Calculated properties

Crystal  Space group  Case  Theory  Calculated E_gap [eV]  experiment
EuIn23As8Se23Br  Cm  -  r2SCAN+rVV10  0.0  -
Ba3NiCu2  Cmcm  -  r²SCAN  0.0  -
Au7In8Se16I  Pmm2  -  HSEsol  0.9  -
RbSbS2  C2/c  -  r2SCAN+rVV10  1.9  -
BaSrAsF  P21/c  -  HSE06+D3  2.4  -
CsAgHfSe3  P21/m  -  r2SCAN+rVV10  0.9  -
Li2CaMo6Se8  P-1  -  HSE06  1.8  -
Co2Cr3O12  R-3  -  HSE06  3.2  -
Ru2TiGe  P63/mmc  -  HSE06  0.0  -
MnWN2  P63/mmc  -  r²SCAN  0.6  -
BaSr3HfSnO7S  C2/m  -  HSE06  4.4  -
Cu2S3  C2  -  HSE06  0.9  -
wurtzite-stannite copper zinc germanium sulfide  -  -  r²SCAN  0.9  band gap 2.07 eV (wurtz-stannite, indirect, E parallel to a, extrapolated to 0 K, polarised optical absorption)
Ga10O14S  C2/m  -  r²SCAN  0.5  -
Mo2Pd  C2/m  no spin  r²SCAN  0.0  -
Ba16AuZr3O24  P-1  -  r2SCAN0  3.3  -